Crystal; Symmetry; Functional; Result
(30-31)-oriented Hg3Gd surface; P63/mmc; GGA-PBEsol; work function 3.83 eV
Mn3Al4; Immm; r²SCAN; "shear modulus 65 GPa; Young's modulus 150 GPa"